DFT results

PBE+D3(BJ) predicts that a two-dimensional (2D) nanosheet of Pt3HfSe8 (P2/m) (1L) has an ionization energy of 5.21 eV.
DFT-LDA predicts that a Mo2WC3(11-20) slab (P-6m2) (slab thickness = 8.6 Å) has a mean distance to the closest neighbouring atom of 2.106 Å, a distance between the top and bottom atomic planes of the slab of 7.021 Å and a shortest interatomic distance of 2.012 Å.